PBEsol predicts that neutral Sn on the Ge site (Sn(Ge)) (site 2 of 3) in ordered Sn0.25Ge0.75S0.5Se0.5 [R3m, rhombohedral] (32-atom supercell, elemental reference states) has a formation energy of -0.24 eV. HSE06 predicts that a neutral Mg vacancy (site 2 of 2) in Mg2Cd3Te5 [Cm] (30-atom cell, from the pure elements) (remark: doubtful: it includes the strain energy of another functional's geometry) has a formation energy of 4.70 eV.